At the GGA-PBE level, a two-dimensional (2D) nanosheet of Ga5InTe5Se (both in-plane lattice constants changed by +1.5%) (remark: doubtful) shows an electron affinity of 4.14 eV.
At the GGA-PBEsol level, a two-dimensional (2D) nanosheet of ordered InSe0.5S0.5 (remark: doubtful) shows an electron affinity of 4.54 eV.
According to LAK, a two-dimensional (2D) nanosheet of TiHf2S3Se3 has an electron affinity of 5.23 eV.
According to HSE06@PBE, a sheet of CaH4ZnO4 (-0.5% biaxial strain in its plane) has an electron affinity of 1.25 eV.
At the GGA-PBE level, a two-dimensional (2D) nanosheet of AsSbSeTe2 (both in-plane lattice constants changed by +6%) shows an electron affinity of 5.15 eV.
At the HSEsol level, a two-dimensional (2D) nanosheet of ordered Sn0.5Ge0.5S2 (+1% in-plane uniaxial strain perpendicular to the shortest lattice vector) shows an electron affinity of 5.48 eV.
According to GGA-PBEsol, a sheet of WS2 has an electron affinity of 3.80 eV.
According to optB88-vdW, a two-dimensional (2D) nanosheet of PbSn3S2Se2 (both in-plane lattice constants changed by -0.75%) (remark: doubtful) has an electron affinity of 3.28 eV.